With r²SCAN, we obtain for WIr intermetallic (Cmmm) (using the VIr cell parameters) a mean NN distance of 2.500 Å and an average distance from the W site to its 11 nearest neighbors of 2.652 Å.
With HSE, we obtain for SrAg2Se2 (I4/mmm) (on the lattice of SrAg2Te2) a mean NN distance of 3.022 Å and an average distance from the Se site to its 4 nearest neighbors of 2.886 Å.
With r²SCAN, we obtain for tetragonal scheelite BiVO$_4$ (under biaxial strain of +3% in the (110) plane, other dimensions fixed) a mean NN distance of 1.831 Å and a maximum first-shell V–neighbour separation r$_{max}$ of 1.790 Å.
With r²SCAN, we obtain for ScRhZn2 (I4/mmm) (on the lattice of ScRhCu2) a mean NN distance of 2.599 Å and an average distance from the Zn site to its 12 nearest neighbors of 2.708 Å.
Calculations on rubidium silver selenide (RbAgSe) (P6$_3$/mmc) (using the RbAgS cell parameters) with HSE yield a mean NN distance of 2.873 Å and an average distance from the Se site to its 3 nearest neighbors of 2.540 Å.
Calculations on PbSn5Se6 (C2/m) (+1.2% shear strain between [001] and [010]) with r²SCAN yield a mean NN distance of 2.987 Å, a minimum distance from Pb to its nearest neighbors of 3.057 Å and a maximum first-shell Pb–neighbour separation r$_{max}$ of 3.077 Å.
With r²SCAN, we obtain for YPd$_2$AlGa$_2$ intermetallic (P-3m1) (using the YPd$_2$ZnGa$_2$ cell parameters) a mean NN distance of 2.638 Å and an average distance from the Al site to its 14 nearest neighbors of 2.882 Å.
With r²SCAN+D3(BJ), we obtain for AgNCO (Cmcm) (under biaxial strain of +2% in the (100) plane, other dimensions fixed) a mean NN distance of 1.433 Å, a minimum distance from O to its nearest neighbors of 1.226 Å and a maximum first-shell O–neighbour separation r$_{max}$ of 1.226 Å.
With r²SCAN, we obtain for RbCdClBr$_2$ (P2$_1$/m) (under biaxial strain of +1.5% in the (001) plane, other dimensions fixed) a mean NN distance of 2.764 Å, a minimum distance from Br to its nearest neighbors of 2.772 Å and a maximum first-shell Br–neighbour separation r$_{max}$ of 2.957 Å.
With HSE, we obtain for strontium zinc oxide (Sr$_4$ZnO$_5$) (I4) (using the Ca$_4$ZnO$_5$ cell parameters) a mean NN distance of 2.190 Å and an average distance from the Sr site to its 6 nearest neighbors of 2.395 Å.
Calculations on Cu2Ga2Se3Te (C2) (+3.6% shear strain between [100] and [010]) with HSE yield a mean NN distance of 2.450 Å, a minimum distance from Ga to its nearest neighbors of 2.424 Å and a maximum first-shell Ga–neighbour separation r$_{max}$ of 2.608 Å.
Calculations on CuBr3 (R-3m) (on the lattice of AgBr3) with r²SCAN yield a mean NN distance of 2.712 Å and an average distance from the Cu site to its 6 nearest neighbors of 2.797 Å.